DFT results

| crystal | space group | case | functional | remark | result |
|---|---|---|---|---|---|
| LiPd5PtCd intermetallic | P4/mmm | - | GGA-PBEsol | - | density of states within about 0.4 eV of the Fermi energy 0.802 states/eV per atom; LiPt6Cd–LiPd6Cd mixing energy (P4/mmm endmembers as reference) -21.85 meV atom⁻¹ |
| Si2GeC | P-4m2 | - | rSCAN | - | density of states within about 0.4 eV of the Fermi energy 0.123 states/eV per atom |
| C49 titanium disilicide | - | Ga incorporated on the Si sublattice (12-fold site), 5% Ga substitution | LDA | - | density of states within about 0.4 eV of the Fermi energy 0.274 states/eV per atom |
| Ta6In5 intermetallic | P63/mmc | neutral missing In atom (next to 8 Ta), 44-site supercell | r²SCAN | doubtful: the average over energy may be far from the value at the Fermi level itself, and can even change the other way | density of states within about 0.4 eV of the Fermi energy 0.488 states/eV per atom |
| molybdenum ruthenium nitride Mo2RuN3 | Cc | - | LDA | - | density of states within about 0.4 eV of the Fermi energy 0.509 states/eV per atom |
| Nb2CIn MAX phase | - | Ti incorporated on the Nb sublattice, 1 out of 16 | r2SCAN+SOC | - | density of states within about 0.4 eV of the Fermi energy 0.423 states/eV per atom |
| strontium copper oxide SrCuO2 | Cmcm | neutral interstitial Li atom, 32-site supercell | GGA-PBE | - | density of states within about 0.4 eV of the Fermi energy 0.197 states/eV per atom |
| lanthanum ruthenium phosphide LaRu4P12 | Im-3 | - | BLYP | - | density of states within about 0.4 eV of the Fermi energy 0.240 states/eV per atom |
| Cu6Te2SSe3 | P3m1 | - | GGA-PBEsol | - | density of states within about 0.4 eV of the Fermi energy 0.334 states/eV per atom |
| lanthanum ruthenium phosphide LaRu2P2 | I4/mmm | - | r²SCAN | - | density of states within about 0.4 eV of the Fermi energy 0.470 states/eV per atom |
| indium gallium antimonide In4GaSb5 | R3m | - | revPBE+D3(BJ) | doubtful | density of states within about 0.4 eV of the Fermi energy 0.043 states/eV per atom |
| cobalt(II) selenide | P-3m1 | - | r²SCAN | - | density of states within about 0.4 eV of the Fermi energy 0.760 states/eV per atom |
| In2NAs | R3m | Cd substituting for In (3-fold site), under -2% of biaxial strain in the (0001) plane (on the ordered crystal's own axes), 25% Cd | GGA-PBE | - | density of states within about 0.4 eV of the Fermi energy 0.263 states/eV per atom |
| Hf2SSe2Te | P3m1 | - | r2SCAN+D3(BJ) | doubtful | density of states within about 0.4 eV of the Fermi energy 0.116 states/eV per atom |
| tin germanide SnGe3 | P3m1 | - | vdW-DF-cx | doubtful | density of states within about 0.4 eV of the Fermi energy 0.129 states/eV per atom |
| ThHg2 intermetallic | P63/mmc | (11-20) slab, 9.7-Å-thick slab | GGA-PBEsol | - | density of states within about 0.4 eV of the Fermi energy 0.948 states/eV per atom |
| ScTaB4 | Pmmm | P substituting for B (site 1 of 2), 12.5% P | GGA-PBEsol | - | density of states within about 0.4 eV of the Fermi energy 0.279 states/eV per atom |
| La6In8ICl | I4/m | - | GGA-PBEsol | - | density of states within about 0.4 eV of the Fermi energy 0.470 states/eV per atom; La3In4Cl–La3In4I mixing energy (I4/mcm endmembers as reference) -8.736 meV atom⁻¹ |
| zirconium cobalt silicide Zr4Co7Si6 | Im-3m | - | r²SCAN | - | density of states within about 0.4 eV of the Fermi energy 0.513 states/eV per atom |
| HfZrN2 | Pm | neutral Hf vacancy (site 1 of 3), 24-atom cell | GGA-PBEsol | - | density of states within about 0.4 eV of the Fermi energy 0.259 states/eV per atom |
| thorium palladium silicide ThPd2Si2 | I4/mmm | - | r2SCAN+SOC | - | density of states within about 0.4 eV of the Fermi energy 0.445 states/eV per atom |
| nickel platinum palladium silicide NiPt2Pd3Si3 | Amm2 | - | GGA-PBEsol | - | density of states within about 0.4 eV of the Fermi energy 0.224 states/eV per atom; PtPdSi–NiPdSi mixing energy (Amm2 endmembers as reference) -27.83 meV atom⁻¹ |
| ZrTiSn2 intermetallic | Pmn21 | - | r²SCAN | - | density of states within about 0.4 eV of the Fermi energy 0.494 states/eV per atom |
| HfMoCN | P3m1 | - | r²SCAN | - | density of states within about 0.4 eV of the Fermi energy 0.355 states/eV per atom |